Computed values

Task: estimate the HSE06 result for the (110) facet of tetragonal Sc₃Ir₂Zn in P4/mmm (9.0 Å film) (remark: doubtful).
Answer: density of states within about 0.2 eV of the Fermi level 0.567 states/eV per atom

Task: estimate the PBEsol+D3(BJ) result for the (100) surface of NpAsS in P4/nmm (3.8 Å film).
Answer: density of states within about 0.2 eV of the Fermi level 2.582 states/eV per atom, spin polarisation near the Fermi level 96.42 % and largest spin moment on one atom 3.321 μB

Task: estimate the MS0 result for tetragonal MnGe₂ in I4/mcm.
Answer: density of states within about 0.2 eV of the Fermi level 0.439 states/eV per atom, spin polarisation near the Fermi level -17.26 % and largest spin moment on one atom 2.325 μB

Q: What does PBEsol+SOC give for the (110) surface of CrMn2Si in Fm-3m (3.9 Å film) (remark: doubtful)?
A: The density of states within about 0.2 eV of the Fermi level is 0.835 states/eV per atom, the largest spin moment on one atom is 1.801 μB and the largest orbital moment on one atom, in size is 0.016 μB.

Task: estimate the PBEsol result for a (110)-oriented slab of VNi₅ (about 9 Å thick ({311} on the underlying cubic axes)).
Answer: density of states within about 0.2 eV of the Fermi level 1.078 states/eV per atom

Task: estimate the r2SCAN result for Mo3CoNi2Si3 in Imm2.
Answer: density of states within about 0.2 eV of the Fermi level 0.796 states/eV per atom

Q: What does HSE06 give for the (112̄0) facet of trigonal TaVN in P3m1 (7.5 Å film)?
A: The density of states within about 0.2 eV of the Fermi level is 0.387 states/eV per atom.

Task: estimate the HSE12s result for the (100) facet of monoclinic Co₃PtPd₂ in C2/m (21.9 Å film).
Answer: density of states within about 0.2 eV of the Fermi level 0.295 states/eV per atom, spin polarisation near the Fermi level -13.25 % and largest spin moment on one atom 2.599 μB